r2SCAN+rVV10 run on NbS1.5Se1.5 (space group P2_1/m), random-alloy phase finished: volume = 20.4 Å³/atom
r2SCAN with HSE06 band edges run on HgZnS2 (space group Cm), sulfur on the zinc site, 2a position with (x, y, z) = (0.49, 0, 0.48) (remark: further charges may be stable) finished: transition level above valence band (+3/+2) = 0.13 eV, transition level below conduction band (+3/+2) = 1.39 eV, transition level above valence band (+2/+1) = 0.32 eV, transition level below conduction band (+2/+1) = 1.20 eV, transition level above valence band (+1/0) = 0.65 eV, transition level below conduction band (+1/0) = 0.87 eV
HSE run on zinc blende BeS (space group F-43m), interstitial sulfur finished: transition level above valence band (+2/+1) = 0.39 eV, transition level below conduction band (+2/+1) = 3.70 eV, transition level above valence band (+1/0) = 0.78 eV, transition level below conduction band (+1/0) = 3.31 eV
r2SCAN+rVV10 run on SnGeO3 (space group P2_1/c), (210) surface, terminated by 2 O, with Sn2Ge2 beneath, from the bulk band edges finished: ionization energy = 5.66 eV
PBE0 run on c-BN, carbon substitutional on boron complexed with hydrogen in an interstitial position finished: transition level above valence band (+2/+1) = 1.91 eV, transition level above valence band (+1/0) = 2.98 eV, transition level above valence band (0/-2) = 5.99 eV
r²SCAN run on Zr2Co0.25Ir0.75 (space group I4/mcm), random-alloy phase finished: energy of formation = -0.59 eV/atom
r2SCAN with HSE06 band edges run on double perovskite Ba2MgWO6, fluorine substitutional on oxygen (remark: further charges may be stable) finished: emission width at 300 K (hole capture at charge 0) = 0.69 eV
HSE run on HgC4N3H5Cl2 (space group P21/m), (011) surface, ending in H (out of NH2) over H (out of HCl2), 2 C (out of C3N), CNH (out of HgC2N2H2), CN (out of C3N), Cl (out of HCl2), NH (out of NH2) and H, from the bulk band edges finished: electron affinity = 2.34 eV
r2SCAN with HSE06 band edges run on Bi2Si3O9 (space group P6_3/m), nitrogen substitutional on oxygen, 12i site at (0.08, 0.66, 0.61) finished: unpaired electrons (charge +1) = 2, unpaired electrons (charge 0) = 1, unpaired electrons (charge -1) = 0.00
r2SCAN with HSE06 band edges run on Y3CuGeS7 (space group P6_3), yttrium vacancy (remark: further charges may be stable) finished: unpaired electrons (charge +3) = 0.00, unpaired electrons (charge +1) = 0.00, unpaired electrons (charge -1) = 0.00, unpaired electrons (charge -2) = 1, unpaired electrons (charge -3) = 0.00
r²SCAN run on HfZrMnRh (space group P4mm), (101) surface, ending in Mn over Hf and, on the other side, ending in Zr over Rh finished: mean surface energy = 2.55 J/m², mean tensile surface stress averaged over directions = 1.6 N/m
r²SCAN run on Bi6RuO12 (space group P-1), (01-1) surface, Bi-terminated, with O and O beneath finished: moment within spheres of topmost atoms (Ru) = 1.07 μB
HSE run on ferroelectric orthorhombic HfO2, strontium substitutional on hafnium complexed with the oxygen vacancy (remark: the host may rearrange around Sr_Hf–v_O(+2); the host may rearrange around Sr_Hf(+2)) finished: binding energy (positive if they attract) (Fermi level at the host's own trapped hole's level) = 0.26 eV
r2SCAN with HSE06 band edges run on Sr6ZrO8 (space group Fm-3m), F on O's site, site 24e at 0.21 0 0 (remark: further charges may be stable) finished: zero phonon line (hole capture at charge 0) = 4.91 eV, relaxation energy (hole capture at charge 0) = 1.00 eV, mean phonon energy (hole capture at charge 0) = 58 meV, lower bound on the Huang Rhys factor (hole capture at charge 0) = 17.2, classical barrier to nonradiative capture (hole capture at charge 0) = 3.80 eV, emission peak if radiative (hole capture at charge 0) = 3.91 eV
r2SCAN+rVV10 with HSE06 band edges run on InSbS3 (space group Pnma), tin substitutional on indium, in the growth regime where the defect forms most readily (remark: further charges may be stable) finished: formation energy with Fermi level at valence band top (charge +1) = -1.35 eV, formation energy with Fermi level at valence band top (charge -1) = 2.32 eV
r2SCAN+rVV10 with HSE06 band edges run on C20H4F10O6 (space group P2_1/c), chlorine substitutional on fluorine, Wyck. 4e, frac. coords 0.1 0.03 0.67, defect's lowest-energy growth limit finished: formation energy with Fermi level in mid gap = 0.08 eV
HSE run on MgSiAsP (space group Cc), P vacancy (remark: further charges may be stable) finished: transition level above valence band (+3/+1) = 0.24 eV, transition level below conduction band (+3/+1) = 1.63 eV, transition level above valence band (+1/0) = 0.93 eV, transition level below conduction band (+1/0) = 0.93 eV, transition level above valence band (0/-1) = 1.21 eV, transition level below conduction band (0/-1) = 0.65 eV
r²SCAN run on Zn2SiO4 (space group I-42m), (101) surface, O-terminated, with Zn beneath finished: tensile surface stress averaged over directions = -0.8 N/m
r2SCAN+U run on ilmenite-type CoTiO3, (0001) surface, Co-terminated, with 3 O beneath, from the bulk band edges finished: ionization energy = 5.40 eV
r2SCAN with HSE06 band edges run on BaSi7N10 (space group Pc), Si on N's site, site 2a at 0.22 0.16 0.34, in the growth that favours it most (remark: further charges may be stable) finished: formation energy with Fermi level in mid gap = 4.02 eV
r2SCAN+rVV10 on a learned potential's paths run on La5Si5I3 (space group C2/m), vacancy-mediated iodine self-diffusion, path: the easiest finished: migration barrier = 0.91 eV
r²SCAN run on Cu2CdSiS4 (space group Pmn21), (110) surface, ending in CdS over CuS, from the bulk band edges finished: ionization energy = 4.96 eV
r2SCAN+rVV10 run on HgCdTe2 (space group P-4m2) finished: calculated least direct gap with spin-orbit coupling = 0.06 eV
r2SCAN with HSE06 band edges run on wurtzite SiC, cobalt substitutional on silicon, in the growth regime where the defect forms most readily finished: formation energy with Fermi level at valence band top (charge +1) = 2.70 eV, formation energy with Fermi level at valence band top (charge 0) = 3.94 eV, formation energy with Fermi level at valence band top (charge -1) = 5.59 eV, formation energy with Fermi level at valence band top (charge -2) = 7.69 eV